Simulation summary

crystal & symmetry & case & theory & result \\
\hline
TiNb2CN2 & I4mm & +1.6% uniaxial strain along [001], other dimensions held & GGA-PBE & average nearest-neighbour interatomic distance 2.162 Å; shortest Nb–neighbor distance in the first coordination shell 2.195 Å; longest center-to-vertex distance in the Nb coordination polyhedron 2.301 Å \\
lithium niobate-type FeTiO$_3$ & - & constrained to the ScFeO$_3$ lattice & GGA-PBEsol & average nearest-neighbour interatomic distance 1.909 Å; mean bond length between the Ti site and its 6 nearest neighbours 1.973 Å \\
TiCaO$_2$Te & P3m1 & shear strain of +2.25% between the [0001] and [1$\bar{1}$00] directions & GGA-PBE & average nearest-neighbour interatomic distance 2.217 Å; shortest O–neighbor distance in the first coordination shell 1.906 Å; longest center-to-vertex distance in the O coordination polyhedron 2.685 Å \\
Hg3Te2S & P-3m1 & on the lattice of In3Te2S & r²SCAN & average nearest-neighbour interatomic distance 2.989 Å; mean bond length between the Hg site and its 6 nearest neighbours 3.028 Å \\
BaBr$_2$ & Pnma & constrained to the BaI$_2$ lattice & GGA-PBE & average nearest-neighbour interatomic distance 3.337 Å; mean radius of the first coordination shell around the bromine site 3.454 Å \\
PbCsIClBr & Pmmm & shear strain of +3% between the [010] and [100] directions & GGA-PBEsol & average nearest-neighbour interatomic distance 3.142 Å; shortest Cl–neighbor distance in the first coordination shell 2.802 Å; longest center-to-vertex distance in the Cl coordination polyhedron 2.802 Å \\
MoSeTe & R3m & shear strain of +1.5% between the [1$\bar{1}$00] and [0001] directions & PBE+D3(BJ) & average nearest-neighbour interatomic distance 2.594 Å; shortest Mo–neighbor distance in the first coordination shell 2.535 Å; longest center-to-vertex distance in the Mo coordination polyhedron 2.714 Å \\
AsSbSeTe$_2$ & - & two-dimensional (2D) nanosheet & GGA-PBE & average nearest-neighbour interatomic distance 2.848 Å; z$_{max}$ − z$_{min}$ of the atomic positions 6.924 Å; lattice constant a 4.106 Å; lattice parameter b 7.124 Å; mean bond length between the As site and its 6 nearest neighbours 2.876 Å \\
ordered HfSnS$_{3.5}$Se$_{0.5}$ & Cm & (001)-plane biaxial strain: +2%, cell clamped out of plane & GGA-PBEsol & average nearest-neighbour interatomic distance 2.550 Å; shortest Se–neighbor distance in the first coordination shell 2.675 Å; longest center-to-vertex distance in the Se coordination polyhedron 2.723 Å \\
ordered PtS$_{0.5}$Se$_{0.5}$ & P$\bar{6}$m2 & constrained to the Ni$_2$SSe lattice & GGA-PBEsol & average nearest-neighbour interatomic distance 2.396 Å; mean bond length between the Pt site and its 8 nearest neighbours 2.442 Å \\
Nb$_2$TaP$_3$ & Fdd2 & (001)-plane biaxial strain: +1.5%, cell clamped out of plane & GGA-PBEsol & average nearest-neighbour interatomic distance 2.535 Å; shortest P–neighbor distance in the first coordination shell 2.535 Å; longest center-to-vertex distance in the P coordination polyhedron 2.556 Å \\
Pb2CGe & P-4m2 & +0.75% shear strain between [001] and [100] & GGA-PBE & average nearest-neighbour interatomic distance 2.486 Å; shortest C–neighbor distance in the first coordination shell 2.403 Å; longest center-to-vertex distance in the C coordination polyhedron 2.408 Å \\